{"formula": "amorphous Ga2O3", "case": "O atom (bonded to 3 Ga at 1.90 to 2.00 Å), defect-free, quenched sample 1", "xc": "r²SCAN with semicore states", "remark": "such values missed their lab check; a learned potential made the glass", "¹⁷O quadrupolar coupling constant C_Q [MHz]": 5.55}
{"formula": "hydroxylated m-HfO₂(1̄11) with terminal and bridging OH coverages of 2.3 and 2.3 nm⁻²", "case": "C atom (in C11H13Hf; bonded to H, 2 C and Hf; one of 10 alike) of the adsorbed product of the step O-H* + HfCp2Me2 → O-Hf(C5H5)2Me* + CH4, coverage 0.76 per nm²", "xc": "r²SCAN+rVV10", "remark": "the product may have lower forms", "C–H bond length [angstrom]": 1.08, "length of the C–C bond [angstrom]": 1.41, "C–Hf bond length [angstrom]": 2.55, "height above the topmost non-hydrogen atom of the adsorbate-free surface [angstrom]": 2.6}
{"formula": "gas-phase reaction ZrMe4 + NH3 → ZrMe3(NH2) + CH4", "xc": "transition-state theory on ωB97M-V//PBE0-D3(BJ)", "remark": "not checked against measurements; the barrier from the reactants' complex may be much higher", "base-10 logarithm of the per-molecule reaction rate in s⁻¹ at 200 °C and p(co-reactant) = 100 Pa": -0.7, "base-10 logarithm of the per-molecule reaction rate in s⁻¹ at 300 °C and p(co-reactant) = 100 Pa": 0.0, "base-10 logarithm of the per-molecule reaction rate in s⁻¹ at 400 °C and p(co-reactant) = 100 Pa": 0.6}
{"formula": "gaseous CH3CH2CH2CHSH", "xc": "ωB97M-V//ωB97X-D3(BJ)", "remark": "not checked against measurements", "adiabatic ionisation energy [eV]": 6.65}
{"formula": "rutile-type TiO₂ with 1 Al on the Ti sublattice and 1 F on the O sublattice per 8-formula-unit cell", "case": "lowest arrangement found, (110) film at +2% biaxial strain, space group P1, the ideal rutile cell's axes a ≤ b", "xc": "LDA", "remark": "the same calculation in PBEsol on the r2SCAN+rVV10 structure missed its lab check", "high-frequency dielectric constant along a": 6.32, "high-frequency relative permittivity ε∞ in the b direction": 6.31, "c-axis electronic dielectric constant": 7.29}
{"formula": "Ru(0001) with no preadsorbed species", "case": "band of the rock of CH3 bonded to N (mixed with the antisymmetric N-C stretch of CH3 bonded to N; the 3rd highest in wavenumber of 4 such; 2 modes per cell) at the reacting site after the step Hf(NMe2)4 → Hf(NMe2)3* + NMe2*, 1.0 nm² cell", "xc": "rev-vdW-DF2", "remark": "such values missed their lab check in r2SCAN+rVV10; the product may have lower forms", "intensity-weighted ⟨ν̃_harm⟩ [cm^-1]": 1006}
{"formula": "low-cristobalite SiO₂ (101) facet terminated by single silanols at 4.9/nm²", "case": "O atom (bonded to V; accepting an H bond from O) of intact adsorbed VOCl3, coverage 0.61 per nm²", "xc": "PBEsol ΔSCF on r²SCAN+rVV10 geometries", "remark": "its lab check passed, but had no case like this", "O 1s BE (vs. E_vac of the adsorbate-free surface, one-point calibration to experiment) [eV]": 537.57, "binding energy offset of the oxygen 1s photoemission peak from the substrate's own peak [eV]": -0.37}
{"formula": "lanthanum-doped Hf₀.₅Zr₀.₅O₂ in the polar Pca2_1 phase, La on 18.8% of cation sites with compensating V_O on 4.69% of O sites", "case": "stress-free, one quasi-random Hf13Zr13La6O61 cell, single domain, axis 1 the long one and 3 along the polarization as counted from fluorite", "xc": "HSE06", "remark": "not checked against measurements; the polar phase is strongly distorted", "piezoelectric stress coefficient e31 [C/m²]": -0.93, "piezoelectric stress coefficient e32 [C/m²]": -0.66, "piezoelectric stress coefficient e15 [C/m²]": -0.24, "piezoelectric stress coefficient e24 [C/m²]": 0.54}
{"formula": "interstitial Zn in a-SiCN:H with 21 at.% H", "case": "charge 0, mean over cells' lowest sites", "xc": "HSE06 on r²SCAN geometries", "remark": "not checked against measurements; the glass is a bond-switching model; the guest binds to a flaw of the glass in some cells", "insertion energy relative to an isolated Zn atom [eV]": -1.15}
{"formula": "SiO₂ on the {0001} faces of 4H-SiC (structural model 2)", "case": "Si atom (bonded to 3 C at 1.88 to 1.89 Å; 0.0 Å from the defect's centre; 0.8 Å into the 4H-SiC from the interface at the Si face (0001) of 4H-SiC) at a Si dangling bond (backed by three C) (charge 0; spin moment 1 μB; 0.8 Å into the 4H-SiC from the interface at the Si face (0001) of 4H-SiC) in a stack", "xc": "r²SCAN ΔSCF on HSE06 geometries", "remark": "atoms' shifts narrowly missed their lab check; one small model of the interface; the mean of any spin-split line; the frozen core made Si's shifts 12% too large in test molecules", "defect-induced shift in the Si 2p binding energy of the same atom [eV]": -0.02}
{"formula": "electron-attachment-induced cleavage of vapor-phase SnOCl into neutral SnCl and the atomic oxygen anion", "xc": "CCSD(T)//ωB97X-D3(BJ)", "remark": "not checked against measurements", "thermochemical onset at 0 K [eV]": 1.95}
{"formula": "ionizing electron–MnBr(CO)₄ collision producing MnBr(CO)₃ + CO⁺ + 2e in the gas phase", "xc": "B2GP-PLYP-D3(BJ)//ωB97X-D3(BJ)", "remark": "not checked against measurements", "thermochemical onset at 0 K [eV]": 15.30}